hexagonal SrZnSi (strontium zinc silicide) in #194 | r2SCAN | volume per atom: 23.8 A^3/atom
triclinic KMo2SbO8 in #2 | r2SCAN | volume per atom: 15.5 A^3/atom
triclinic WMo2Te2O15 in #1 | HSE06 | volume per atom: 12.5 A^3/atom
monoclinic FePtP4 (iron platinum phosphide) in #14 | r2SCAN | volume per atom: 14.7 A^3/atom
tetragonal LaAu2In2 intermetallic in #139 | r2SCAN | volume per atom: 24.0 A^3/atom
hexagonal Si10N13 in #174 | r2SCAN+rVV10 | volume per atom: 10.1 A^3/atom
tetragonal BaMo2P2 (barium molybdenum phosphide) in #139 | PBEsol | volume per atom: 20.2 A^3/atom
ThZrF8 in P-4 | r2SCAN | volume per atom: 12.5 A^3/atom